Computed values

When an Al(Ag) center in hexagonal Zr5AgSn3 (P63/mcm, no. 193) (1 of 4 replaced) is calculated with OFR2 (remark: doubtful: it includes the strain energy of another functional's geometry), the substitution energy is -1.0 eV.
When Fe substituting for Ni (next to 1 Co, 1 Ge, 7 Ni and 4 Si) in CoNi7Si2Ge2 (Pm) (1 in 14) is calculated with optB88-vdW (remark: doubtful: it includes the strain energy of another functional's geometry), the substitution energy is 0.5 eV.
When a Te(I) center (site 1 of 3) in monoclinic CsBe2I5 (C2, no. 5) (1 of 20 replaced) is calculated with HSE06, the substitution energy is 1.8 eV.
When a Sn(Ti) center (next to 2 C and 4 N) in orthorhombic TiHfCN (Pmm2, no. 25) (1 of 8 replaced) is calculated with r²SCAN+SOC (remark: doubtful: it includes the strain energy of another functional's geometry), the substitution energy is 5.9 eV.
When a S(O) center (next to 1 Nb) in orthorhombic ZrNbO4F (P2221, no. 17) (1 of 16 replaced) is calculated with HSE06 (remark: doubtful: it includes the strain energy of another functional's geometry), the substitution energy is 3.5 eV.
When a Ni(Cd) center in cubic CdSe (cadmium selenide) (Fm-3m, no. 225) (1 of 16 replaced) is calculated with MACE-MPA-0 (machine-learned potential) (remark: doubtful), the substitution energy is 1.2 eV.
We ran r²SCAN on In substituting for Ga (5-fold site) in Ca2CuGa3Al4 (C222) (1 in 9) and found that its substitution energy is 0.6 eV.
We ran HSE06 on Sn substituting for Al (site 2 of 3) in Al3P2As (Cmc21) (1 in 36) and found that its substitution energy is 2.5 eV.
We ran PET-OMat-S (machine-learned potential) on a La(Nb) center in tetragonal Nb4O5 (P42/nmc, no. 137) (1 of 16 replaced) and found that its substitution energy is -0.5 eV.
We ran r²SCAN on a Sn(In) center in monoclinic Y4InS2 (P21/m, no. 11) (1 of 4 replaced) and found that its substitution energy is -0.5 eV.
We ran r²SCAN+rVV10 on a Cu(Pt) center in tetragonal Pt2Ni3 (I4/mmm, no. 139) (1 of 10 replaced) and found that its substitution energy is -0.1 eV.
We ran SevenNet-l3i5+D3(BJ) (machine-learned potential) on a Si(Se) center in cinnabar-type mercury selenide (P3221, no. 154) (1 of 12 replaced) and found that its substitution energy is 1.7 eV.
We ran SevenNet-l3i5 (machine-learned potential) on a Cr(Mo) center (site 2 of 3) in cubic Nb9Mo7 (Pm-3m, no. 221) (1 of 14 replaced) and found that its substitution energy is 0.8 eV.
We ran r²SCAN+rVV10 on an Al(Mg) center in tetragonal MgIn2GeN4 (I-42m, no. 121) (1 of 5 replaced) (remark: doubtful) and found that its substitution energy is 0.1 eV.
We ran r²SCAN on Ru substituting for Si in FeSi2 (P4/mmm) (1 in 16) and found that its substitution energy is 1.0 eV.
When an Al(In) center in D019 Ni3In (1 of 6 replaced) is calculated with OFR2 (remark: doubtful: it includes the strain energy of another functional's geometry), the substitution energy is -1.1 eV.
When a Ni(Zn) center in tetragonal La2Rh4ZnGa3 (P-4m2, no. 115) (1 of 4 replaced) is calculated with HSE06 (remark: doubtful: it includes the strain energy of another functional's geometry), the substitution energy is 1.1 eV.
We ran SevenNet-l3i5 (machine-learned potential) on a Cu(Zn) center in orthorhombic Zn2AlNO2 (Cmc21, no. 36) (1 of 12 replaced) and found that its substitution energy is 2.0 eV.
We ran HSE06 on a Bi(Te) center in tetragonal Cu4TiTe4 (I-42m, no. 121) (1 of 16 replaced) (remark: doubtful: it includes the strain energy of another functional's geometry) and found that its substitution energy is 2.0 eV.
We ran LDA on a Ge(Sb) center (site 3 of 4) in monoclinic Na3InSb2 (P21/c, no. 14) (1 of 16 replaced) (remark: doubtful: it includes the strain energy of another functional's geometry) and found that its substitution energy is 1.1 eV.
We ran PBEsol on a Ni(Fe) center in rhombohedral bismuth ferrite (1 of 6 replaced) and found that its substitution energy is 1.4 eV.
When Sb substituting for P in ScZr2P (Cmcm) (1 in 6) is calculated with PBEsol, the substitution energy is 1.8 eV.
We ran r²SCAN on Sb substituting for Si (next to 8 Mo and 2 Si) in tetragonal Mo5Si3 (I4/mcm) (1 in 18) and found that its substitution energy is 3.3 eV.
We ran AM05 on a vanadium dopant on a Sn site in rhombohedral BaB2SnO6 (R-3, no. 148) (1 of 4 replaced) (remark: doubtful: it includes the strain energy of another functional's geometry) and found that its substitution energy is -2.0 eV.